First-principles data

Formula  Case  Theory  Remark  Result
isolated neutral Mg–Rb diatomic system  lowest state found, E(AB) − E(A) − E(B)  scalar-relativistic CCSD(T)  not checked against measurements  interaction potential at an internuclear distance of 3.5 Å 0.088 eV
AlMe2Cl adsorbed on dried amorphous SiO2, with strained, exposed Si and 1.4 free OH per nm²  coverage 0.69 × 10¹⁴ cm⁻², molecular state  CCSD(T)-corrected RPA+rSE//r2SCAN+rVV10  not checked against measurements; one small patch, and a learned potential made the glass; counts from the monomer, though the vapour can be largely dimers; the surface is metastable, as it has a lower form; at best metastable, as a reacted form is lower in r2SCAN+rVV10  E_slab+ads − E_slab − E_ads,free -1.67 eV
the reaction AlH3(N(CH3)3)* → AlH2(N(CH3)3)* + H* on Al-terminated RuAl(100) precovered with 14.9 Al per nm²  1.07 nm² cell  harmonic transition-state theory on optB88-vdW//rev-vdW-DF2  the same calculation in rev-vdW-DF2 missed its lab check on clean surfaces' barriers; the layer is metastable; may be too fast, as any rise to the separated fragments isn't counted  log10 of the reactive sticking coefficient at 300 °C 0.0
decomposition of surface-bound O3 to surface-bound O2 and O on Rh(111) already carrying 9.9 O adatoms per nm²  1.01 nm² of surface per periodic cell  harmonic transition-state theory on RPBE//rev-vdW-DF2  the layer rearranges into a higher form than its reference, and a lower one may exist; it may split as it lands; the saddle has no imaginary mode on a rigid slab; the search may have missed a lower arrangement of the layer  200 °C forward rate constant, log10(k/s⁻¹) 11.2; 300 °C forward rate constant, log10(k/s⁻¹) 11.4; 400 °C forward rate constant, log10(k/s⁻¹) 11.6